DFT results

When Ni5Zr (No. 65) (fixed TiNi5 cell) is calculated with MACE-MPA-0 (machine-learned potential) (remark: without LO-TO splitting), the top optical phonon is 284 cm⁻¹.